{"compound": "SiO2/Si0.5Ge0.5(001) system with the in-plane lattice parameter fixed to that of Si", "system": "Si atom (bonded to 3 O at 1.64 to 1.66 Å and 1 Si at 2.51 Å; 1.3 Å from the defect's centre; 3.7 Å into the amorphous SiO2 from the interface) at an O vacancy (charge 0; 4.5 Å into the amorphous SiO2 from the interface) in a stack", "method": "PBEsol ΔSCF on HSE06 geometries", "remark": "atoms' shifts narrowly missed their lab check; one small model of the interface; the alloy is an ordered stand-in; a final state kept from drawing electrons into an empty level; the frozen core made Si's shifts 12% too large in test molecules", "Si 2p core-level shift relative to the same atom in the defect-free structure [eV]": -0.50, "contribution of initial-state effects to the silicon 2p XPS shift compared with the same atom without the defect [eV]": 0.00, "final-state component of the Si 2p CLS vs. the same atom in the defect-free cell [eV]": -0.50}
{"compound": "interstitial O near the interface of amorphous Al2O3 on β-Ga2O3(-201)", "system": "4.2 Å into the β-Ga2O3 from interface 1, bonded to 2 O at charge +2, bonded to 3 Ga at charge -2, Fermi level at the VBM of β-Ga2O3, against O2 molecules", "method": "DFT-r2SCAN", "remark": "one site in one model; not checked against measurements", "E_f (q = 0) [eV]": 2.20, "E_f (q = -1) [eV]": 4.53}